Computed values

| Crystal | Space group | System | Theory | Remark | Result |
|---|---|---|---|---|---|
| triclinic LaCu$_{2}$Zn$_{10}$ | P$\bar{1}$ | neutral interstitial oxygen (O$_\text{i}$), supercell size: 26 atoms | BEEF-vdW | - | mean density of states in a window of roughly ±0.4 eV centred on E$_{F}$ 0.331 states/eV per atom |
| tetragonal Th$_{2}$Pd$_{2}$In | P4/mbm | - | HSE06 | - | mean density of states in a window of roughly ±0.2 eV centred on E$_{F}$ 0.601 states/eV per atom |
| tetragonal Au$_{2}$Cu$_{2}$Sn | P4/mbm | neutral gold monovacancy (V$_\text{Au}$), 30-atom cell, chemical potentials of the pure elements | AM05 | doubtful: it includes the strain energy of another functional's geometry | formation energy 1.57 eV |
| Mg2Cd4S3Se3 | P3m1 | neutral Se vacancy (next to 1 Cd and 3 Mg), 48-atom cell | HSE06 | - | calculated maximum gap around the Fermi energy 1.834 eV; calculated HOMO-LUMO gap 1.834 eV |